At the r2SCAN level, Cl substituting for Si at the metastable form of the coincidence interface of C54 TiSi2(001) with N-terminated TiN(111) (lowest-energy site, 1.38 nm² per solute atom, 7:19 surface-cell supercell match, 4.2° in-plane twist, strain of -3.1% and -3.6% applied to TiN, a < b < c) (remark: an idealized interface, with no sites tried inside the TiN; the clean interface may be only metastable) shows a distance between the chlorine solute and its closest titanium neighbor of 2.57 Å, a distance between the chlorine solute and its closest silicon neighbor of 2.87 Å, a distance between the chlorine solute and its closest nitrogen neighbor of 3.46 Å, a Cl solute charge from Bader analysis of -0.75 e and a Voronoi cell volume of the Cl solute of 19.0 Å³.